Calculated properties

At the r²SCAN level, Sr3CaAu intermetallic (space group Cm, No. 8) shows a log moment slope with log volume of -0.04 and a hydrostatic bulk modulus of 17.0 GPa. According to r²SCAN, ZrTiBi intermetallic (space group P4/nmm, No. 129) has a log moment slope with log volume of 9.64 and a hydrostatic bulk modulus of 106 GPa. At the r²SCAN level, the manganese nickel rhodium germanide MnNiRhGe (space group I-4m2, No. 119) shows a log moment slope with log volume of 0.55 and a hydrostatic bulk modulus of 184 GPa. At the r²SCAN level, the strontium calcium ruthenium oxide SrCaRuO4 (space group I4mm, No. 107) shows a log moment slope with log volume of 0.07 and a hydrostatic bulk modulus of 153 GPa.